With r2SCAN with HSE06 band edges, we obtain for the point defect $\mathrm{Al_{Mg}}$ in Mg$_2$ZnN$_2$ (I4/mmm) (at the chemical potentials of the host's decomposition phases) (remark: further charges may be stable) an energy of defect formation with the Fermi level at the gap centre of 0.59 eV.
Calculations on the point defect $\mathrm{V_{O}}$ in Na$_2$BeB$_2$O$_5$ (C2/c) (8f (0.16, 0.33, 0.66), growth conditions giving the lowest defect formation energy) with r2SCAN with HSE06 band edges (remark: further charges may be stable) yield an energy of defect formation with the Fermi level at the gap centre of 1.93 eV.